DFT results

Calculations on NH₂ adsorbate on the clean (110) face of rutile-structured TiO₂ (molecular adsorption, coverage 0.87 nm⁻²) with r²SCAN+rVV10 (remark: not checked against measurements; depends on the slab's thickness) yield an adsorption energy (negative if bound) of -1.26 eV. With RPBE, we obtain for a 4-atom Au cluster on θ-TaN(0001), with a full layer of NH in the places of the next N (lowest form found, unreacted with the surface) (remark: the same calculation in r2SCAN+rVV10 missed its lab check; a larger cell may hold a lower, longer shape; an idealized termination) a per-atom dissociation energy of the supported cluster into isolated adatoms of 0.75 eV, a reaction energy for cluster(N) → cluster(N−1) + isolated adatom, all adsorbed of 0.83 eV, a per-atom energy with the bulk metal as zero of 0.94 eV, an E_b = (E_slab + n E_atom − E_cluster/slab)/n of 1.51 eV and an E_frag (2 + 2 atoms, fragments adsorbed) of 1.10 eV. Calculations on TiN (Fm-3m) (in shear on (110) along [1-10], other stresses relaxed) with r2SCAN (remark: this method missed its lab check; in r2SCAN an instability sets in before the peak) yield an ideal shear strength τ_max (first peak of true stress vs. strain) of 30.6 GPa and a τ_ideal/G of 0.123. Calculations on O-precovered Ru(0001) (5.9 × 10¹⁴ O cm⁻²): O₂* → 2 O* (periodic surface cell of 1.02 square nanometres) with r²SCAN+rVV10//rev-vdW-DF2 (remark: not checked against measurements) yield a surface reaction energy ΔE, each adsorbate in its own cell of -3.01 eV.